First-principles data

TiSi<sub>2</sub>C<sub>3</sub> (I-4m2) (+3% biaxial (001) strain at constant perpendicular cell length) was studied in DFT-PBEsol, where its harmonic mean of the directional hole effective masses equals 0.736 m_e, its strain energy equals 26.56 meV atom⁻¹ and its avg. in-plane stress (+ = tension) equals 12.14 GPa. cubic BAs ([111] axis strained uniaxially by +3%) was studied in DFT-PBEsol, where its harmonic mean of the directional hole effective masses equals 0.239 m_e, its G<sub>VRH</sub> equals 124.2 GPa, its VRH Young's modulus equals 280.7 GPa, its strain energy equals 11.95 meV atom⁻¹ and its σ (uniaxial, tension positive) equals 9.290 GPa. In the lab, unstrained BAs (cubic, F-43m) shows a shear modulus of 128 GPa and a Young's modulus of 388 GPa (single crystal). GaScIn<sub>2</sub>N<sub>4</sub> (R-3m) was studied in DFT-PBEsol (remark: doubtful), where its harmonic mean of the directional hole effective masses equals 0.443 m_e. Within DFT-PBE, cubic SrF<sub>2</sub> (P = 5 GPa) is found to have a harmonic mean of the directional hole effective masses of 2.174 m_e.